DFT results

- CoSF in P2/m: r2SCAN cobalt phonon band centre 203 1/cm, sulfur phonon band centre 309 1/cm, fluorine phonon band centre 265 1/cm